DFT results

A 2D sheet of SnO (in-plane ε_xx = ε_yy = -0.5%) was studied in HSE06, where its ionization potential (IP) equals 5.93 eV.